Simulation summary

crystal, symmetry, system, method, calculated E_gap [eV]
GeCP2H5I3, Amm2, on the lattice of SnCP2H5I3, HSE06@PBE, 1.6
Y2FeAlO6, Fm-3m, at 10 GPa, LAK, 0.0